Calculated properties

Q: What does DFT-r2SCAN give for LiAg₂GaAl₂O₆(011̄5) surface (R3̄m)?
A: The surface energy is 1.02 J/m².

Q: What does HSE06 with spin-orbit coupling where it matters, at 300 K give for Al₃PSe₃ (Pmm2)?
A: The density-of-states mass of the holes in HSE06 is 2.02 mₑ.

Q: What does r2SCAN+U+rVV10 give for Ni₂MnRe₂TeO₁₄ (P3̄1c) (remark: the magnetic order is undecided)?
A: The largest atomic moment is 2.56 μB, the magnetisation is 0.05 T and the lead of parallel spins over the best other order is -1.5 meV per magnetic atom.

Q: What does DFT-r2SCAN give for ZrS (C2/m)?
A: The density is 5.18 g/cm³, the energy above competing phases is 238 meV/atom, the cohesive energy is 5.94 eV/atom and the states at Fermi level is 0.41 per eV per atom.

Task: estimate the DFT-r2SCAN result for Ti₁₀V₂Mo₄N₁₅ (I4/mmm).
Answer: largest atomic moment 1.07 μB, magnetisation 0.04 T, size of the spin polarisation at Fermi level 6 % and lead of parallel spins over the best other order 16 meV per magnetic atom

Task: estimate the derived from HSE06, and from the study of doping limits (r2SCAN, against HSE06's band edges) result for BeSnAsP (Cc).
Answer: span between the two doping limits 1.49 eV

Task: estimate the DFT-r2SCAN result for Nb₄WSi₃ (I4/mcm).
Answer: volume 15.6 Å³ per atom

Q: What does DFT-r2SCAN give for CaYAlO₄ (Aem2)?
A: The density is 4.65 g/cm³, the energy above competing phases is 14 meV/atom and the cohesive energy is 6.53 eV/atom.

Q: What does DFT-HSE06 give for Ga3SbS6 (R3)?
A: The calculated least direct gap is 2.57 eV and the calculated band gap with spin-orbit coupling is 2.33 eV.

Q: What does DFT-r2SCAN give for Ag7GeS6 (P213)?
A: The magnetic moment is 0.00 μB per atom.

Task: estimate the DFT-r2SCAN result for Hf₅TaC₆ (C2/m).
Answer: bulk modulus 262 GPa

Task: estimate the a search for surface states (r2SCAN) result for Ba₄Zr₃TiO₁₂ (P4/mmm) (remark: may differ on a face or cut of like energy; the crystal distorts in a learned potential).
Answer: calculated reach of empty surface states into the gap 0.23 eV, calculated reach of filled surface states into the gap 0.70 eV and calculated part of the gap that surface states fill 0.93 eV

Task: estimate the r2SCAN+rVV10 result for Na4CuSc2In3ZrS12 (P2/m).
Answer: shear modulus 31 GPa and Young's modulus 77 GPa

Q: What does DFT-r2SCAN give for PbSO₃F₄ (P2₁3)?
A: The bulk modulus is 18 GPa.

Q: What does DFT-r2SCAN give for Li₂Nb₄O₁₁ (C2/c)?
A: The depth of the self-trapped hole's level is 1.88 eV and the hole self-trapping energy is 0.63 eV.

Q: What does DFT-r2SCAN give for CuNiSc4S8 (F-43m)?
A: The volume is 20.1 Å³ per atom.

Task: estimate the DFT-r2SCAN result for β-W.
Answer: density 18.92 g/cm³, energy above competing phases 111 meV/atom, cohesive energy 7.86 eV/atom and states at Fermi level 0.30 per eV per atom
As measured, W (Pm-3n) has a density of 19.1 g/cm³ (β (A15, Cr3Si type), pycnometric). As measured, W (Im-3m) has a cohesive energy of 849.4 kJ/mol (atomisation enthalpy).

Q: What does DFT-r2SCAN give for β-CdP2 (P43212)?
A: The magnetic moment is 0.00 μB per atom.

Task: estimate the DFT-r2SCAN result for Mn₃ScN₄ (I4/mmm).
Answer: bulk modulus 200 GPa

Q: What does DFT-r2SCAN give for Nb2Fe3Co9P7 (P-6)?
A: The mean surface energy of the equilibrium shape is 2.07 J/m², the flatness of the equilibrium shape is 1, the elongation of the equilibrium shape is 1, the sphericity of the equilibrium shape is 0.95 and the formation energy of a 5 nm particle is -0.421 eV per atom.

Q: What does DFT-r2SCAN give for LaCu₂AlSe₄ (P3₁21)?
A: The shear modulus is 25 GPa and the Young's modulus is 67 GPa.

Task: estimate the DFT-r2SCAN result for PtAg2 (Immm).
Answer: bulk modulus 148 GPa

Task: estimate the DFT-HSE06 result for ordered Ge₀.₂₅Si₀.₇₅O₂ (Cc).
Answer: calculated band gap 6.75 eV

Q: What does r2SCAN+rVV10 give for zircon-type HfSiO₄?
A: The mean surface energy of the equilibrium shape is 1.65 J/m², the share of the equilibrium shape on its main form of face is 50 %, the flatness of the equilibrium shape is 1, the elongation of the equilibrium shape is 1.38, the sphericity of the equilibrium shape is 0.90 and the formation energy of a 5 nm particle is -3.363 eV per atom.

Q: What does r2SCAN+rVV10 give for 3R-NbS2 (R3m)?
A: The density is 4.40 g/cm³ and the energy above competing phases is 0 meV/atom.
In experiments on NbS2 (R3m), the density is 4.4 g/cm³ (rhombohedral, 298 K).

Task: estimate the derived from HSE06, and from the study of doping limits (r2SCAN+rVV10, against HSE06's band edges) result for CsAgTe (Pmma).
Answer: span between the two doping limits 1.28 eV

Q: What does DFT-r2SCAN give for V₃WRe₅Al(116) surface (I4/mmm)?
A: The surface energy is 3.59 J/m².

Q: What does DFT-HSE06 give for BaCa₃N₂F₂ (P2/c)?
A: The calculated band gap is 2.89 eV.

Task: estimate the DFT-r2SCAN result for ScMo₂₆ (Im3̄m).
Answer: calculated band gap 0.00 eV

Q: What does the study of adsorption in HSE06 (starting from r2SCAN's structures) give for rhombohedral LaFeO₃(101̄4) surface?
A: The adsorption energy of OH by HSE06 is 0.79 eV.

Q: What does r2SCAN+rVV10 give for Be₂ReO(OH)N₂(010) surface (Pmn2₁)?
A: The surface energy is 0.80 J/m².

Task: estimate the DFT-r2SCAN result for TiNbMoN₃ (R3c).
Answer: formation energy -1.13 eV per atom